compound & space group & case & theory & remark & result \\
\hline
F2 O6 P2 Ti1 & P-3m1, #164 & ultrathin sheet, 2-layer-thick film & r²SCAN & - & ionization potential (IP) 8.19 eV \\
hexagonal HgO & - & cobalt incorporated on the mercury sublattice, 1 of 12 replaced & MS-B86bl & doubtful: it includes the strain energy of another functional's geometry & ΔE_sub -0.74 eV \\
Ag1 Fe1 I4 & I-4, #82 & selenium incorporated on the iodine sublattice, 5% Se doping & HSE & not the ground state; doubtful & computed largest gap near EF 0.749 eV; computed gap between the highest occupied and lowest unoccupied levels 0.749 eV \\
Pb3 S2 Se1 & Immm, #71 & (100)-oriented surface, 8.4 Å slab & r2SCAN+SOC & - & CBM depth below vacuum 3.75 eV \\
ordered In0.625Al0.375As0.25Sb0.75 & Pm, #6 & selenium incorporated on the arsenic sublattice (next to 3 Al and 1 In), 1 of 4 replaced & r²SCAN & doubtful & ΔE_sub 0.19 eV \\
Sr8Ag & I4/mmm & (001) surface, 8.8 Å film & GGA-PBEsol & - & surface energy γ 0.37 J/m^2 \\
RuNi5 & Pmmn & (010) surface, 7.5 Å film & r2SCAN+rVV10 & doubtful: it includes the strain energy of another functional's geometry & surface energy γ 2.72 J/m^2 \\
TaNb3C2 & Pmn21 & - & DFT-LDA & doubtful: it includes the strain energy of another functional's geometry & enthalpy of formation -0.59 eV/atom \\
Mn1 Pd1 S2 & R-3m, #166 & (10-10)-oriented surface, 5.4 Å slab & vdW-DF-C09 & - & near-Fermi-level density of states (DOS, window half-width ≈ 0.2 eV) 0.597 states/eV per atom; spin polarization near the Fermi level 4.15 %; largest local magnetic moment (spin contribution) 2.400 μB \\
Ga1 Pt2 Si1 & P2_1/m, #11 & (001)-oriented surface, 6.2 Å slab & WC & - & work function Φ 3.85 eV \\
Cu5 Ni1 Pt2 & R3m, #160 & (11-20)-oriented surface, 5.3 Å slab & optB88-vdW & doubtful: it includes the strain energy of another functional's geometry & surface energy γ 2.13 J/m^2 \\
ordered ScSe0.2S0.8 & R-3m, #166 & chlorine incorporated on the selenium sublattice, 1 of 4 replaced & r2SCAN+SOC & - & near-Fermi-level density of states (DOS, window half-width ≈ 0.4 eV) 0.533 states/eV per atom \\
I1 Np1 O1 & P4/nmm, #129 & ultrathin sheet, number of layers: 1 & rVV10+SOC & - & net magnetization 1.24 μB/atom \\
12H-CdI2 & P-3m1, #164 & ultrathin sheet, number of layers: 1 & PET-MAD-S 1.6+D3(BJ) (machine-learned potential) & - & cleavage energy 0.22 J/m^2 \\
O3 Pt1 Sr1 & R-3, #148 & (11-20)-oriented surface, 8.3 Å slab & GGA-PBEsol & - & CBM depth below vacuum 3.82 eV \\
HfCoNiIn & F-43m & Pd substituting for Ni, 1 in 8 & r2SCAN+rVV10 & - & near-Fermi-level density of states (DOS, window half-width ≈ 0.4 eV) 0.310 states/eV per atom; spin polarization near the Fermi level 16.54 %; total spin magnetic moment of the cell 15.31 μB; largest local magnetic moment (spin contribution) 1.580 μB \\